Q: What does PET-OMat-S (machine-learned potential) give for TaCo2P2 (space group P-3m1)?
A: The softest optical mode frequency at q = 0 (negative if unstable) is 134.7 1/cm.